isolated GaN(0001) slab of 2 cation planes built from the P6_3mc wurtzite phase, 2×2 cell, with 1 × (N³⁻ added on the positive face and N³⁻ taken off on the negative face) per 35 Å² cell, faces named by its polarization as cut by one-shot HSE06 on r2SCAN+rVV10 orbitals and geometries (remark: not checked against measurements; the film left that phase as it relaxed, and what it became depends on the search; the phase may yet survive in DFT; the k-mesh can miss a band edge) -> surface ionization energy at the positive end of the polarization 5.46 eV, IP (P⁻ surface) 5.89 eV, depth of the conduction band minimum below the vacuum level of the positive polar face 3.02 eV, electron affinity of the negative polar surface 3.45 eV, theoretical bandgap (counting any surface states) 2.44 eV
In-substituted Al$_{0.67}$Sc$_{0.33}$N in the layered hexagonal phase, kept flat, with In at 8.33% cation-site occupancy, σ = 0, single SQS configuration, Al$_{28}$Sc$_{16}$In$_4$N$_{48}$ by r2SCAN+rVV10 -> average Bader charge of Al 2.51 e, average Bader charge of Sc 1.88 e, average Bader charge of In 1.60 e, average Bader charge of N -2.22 e